First-principles data

LDA run on Ir3Ba2O8 (110) surface (#12), slab thickness = 16.7 Å finished: workfunction = 3.47 eV
PBEsol run on Fe4Mn3 (110) surface (#12), slab thickness = 7.6 Å finished: workfunction = 4.72 eV